Calculated properties

Ni8Ge2Sb (No. 12) / DFT-r2SCAN / mean Bader charge (Ni): -0.07 e / mean Bader charge (Ge): 0.14 e / mean Bader charge (Sb): 0.26 e
Sc2Zn16Al (No. 160) / DFT-r2SCAN / mean Bader charge (Sc): 1.52 e / mean Bader charge (Zn): -0.23 e / mean Bader charge (Al): 0.57 e